r2SCAN meta-GGA gives TiMo6N2S6 (R-3) a formation energy of -0.61 eV/atom. r2SCAN meta-GGA predicts that CoAl3 (C2/m) (no spin) has a formation energy of -0.36 eV/atom. Measurements on CoAl3 (phase not stated) find a formation enthalpy of -36.4 kcal/mol (298 K). r²SCAN+rVV10 gives Nb2MoTe4 (P-3) a formation energy of -0.42 eV/atom. r²SCAN+rVV10 gives Mn3Te2Cl4 (P2_1/c, #14) a formation energy of -1.17 eV/atom. r²SCAN+rVV10 predicts that BiSi2O4 (P1, #1) has a formation energy of -2.56 eV/atom. r2SCAN meta-GGA predicts that TiN (F-43m) has a formation energy of -1.63 eV/atom. Experimentally, TiN (Fm-3m) has a formation enthalpy of -334 kJ/mol. r2SCAN meta-GGA gives WS2 (Pnma, #62) a formation energy of -0.73 eV/atom. Measurements on WS2 (P63/mmc) find a formation enthalpy of -259.41 kJ/mol (298 K). HSE06+D3 predicts that C2NF3 (R3m) has a formation energy of -0.91 eV/atom. r²SCAN+rVV10 predicts that MoNi2ZnP3 (R3m, #160) has a formation energy of -0.39 eV/atom. r2SCAN meta-GGA predicts that InGe3N5 (P2_12_12_1, #19) has a formation energy of -0.09 eV/atom. r²SCAN+rVV10 gives PdTiS2 (P4/mmm, #123) a formation energy of -0.86 eV/atom. r2SCAN meta-GGA gives Y2CuHfO6 (Pc, #7) a formation energy of -3.21 eV/atom.